compound & symmetry & case & method & result \\
\hline
Ba2Pd4AuSb3 & P-4m2 & - & vdW-DF2 & mean density of states in a window of roughly ±0.4 eV centred on E_F 0.497 states/eV per atom \\
Y2Rh3Cu & R-3m, #166 & neutral Cu vacancy defect, 24 atoms/cell & r²SCAN+rVV10 & mean density of states in a window of roughly ±0.4 eV centred on E_F 0.763 states/eV per atom \\
LaPtBi & P63mc, #186 & - & SG4 & mean density of states in a window of roughly ±0.4 eV centred on E_F 0.339 states/eV per atom \\
Sr7Ag3 & P63mc, #186 & - & optPBE-vdW & mean density of states in a window of roughly ±0.4 eV centred on E_F 0.878 states/eV per atom \\
Nb2WReSe8 & Pmm2, #25 & neutral Se vacancy defect (site 3 of 4), 24 atoms/cell & r²SCAN & mean density of states in a window of roughly ±0.4 eV centred on E_F 0.351 states/eV per atom; spin polarization near the Fermi level -27.77 %; total magnetic moment per cell 3.565 Bohr magnetons; largest atomic spin magnetic moment 0.534 Bohr magnetons \\
Ba3Ti2O6 & I4/mmm & - & r²SCAN & mean density of states in a window of roughly ±0.4 eV centred on E_F 0.406 states/eV per atom \\
YMo2Si2C & P4/mmm & Ga substituting for Si, 1 in 16 & r²SCAN & mean density of states in a window of roughly ±0.4 eV centred on E_F 0.483 states/eV per atom \\
Pd6Ge2S & P-62m, #189 & Mn dopant on a Pd site (4-fold site), 16.7% Mn-doped & AM05 & mean density of states in a window of roughly ±0.4 eV centred on E_F 0.390 states/eV per atom; spin polarization near the Fermi level -19.63 %; total magnetic moment per cell 1.773 Bohr magnetons; largest atomic spin magnetic moment 2.064 Bohr magnetons \\
Nb2Mo16C9 & Cm & far pair & GGA-PBEsol & mean density of states in a window of roughly ±0.4 eV centred on E_F 0.597 states/eV per atom; energy of the pair relative to the two isolated defects -0.006 eV \\
Zr3AlCN & P-3m1 & neutral C vacancy, 36-atom cell & r²SCAN & mean density of states in a window of roughly ±0.4 eV centred on E_F 0.428 states/eV per atom \\
rhombohedral LaCuO3 & - & Te dopant on a Cu site, on 1 of 8 sublattice sites & r²SCAN & mean density of states in a window of roughly ±0.4 eV centred on E_F 0.242 states/eV per atom \\
Ba3Sr3AgZn2 & P31m, #157 & Hg dopant on a Zn site, on 1 of 6 sublattice sites & GGA-PBEsol & mean density of states in a window of roughly ±0.4 eV centred on E_F 1.179 states/eV per atom \\
Hf2FeIr & P4/mmm & - & MS-PBEl & mean density of states in a window of roughly ±0.4 eV centred on E_F 0.558 states/eV per atom; spin polarization near the Fermi level 33.37 %; largest atomic spin magnetic moment 1.352 Bohr magnetons \\
La2CuZn4Al3 & P-4m2 & neutral Al-on-La antisite, 30-atom cell & SG4 & mean density of states in a window of roughly ±0.4 eV centred on E_F 0.442 states/eV per atom \\
Y3Pt2Au3 & P31m, #157 & neutral Pt on the Au site, 24 atoms/cell & r²SCAN+SOC & mean density of states in a window of roughly ±0.4 eV centred on E_F 0.518 states/eV per atom \\
ZrCu3 & C2/m, #12 & - & HISS & mean density of states in a window of roughly ±0.4 eV centred on E_F 0.633 states/eV per atom \\